Simulation summary

With DFT (r2SCAN), we obtain for a (101)-oriented film of Au1 In4 Rh1 (about 7 Å thick ({111} on the underlying cubic axes)) a work function of 4.15 eV.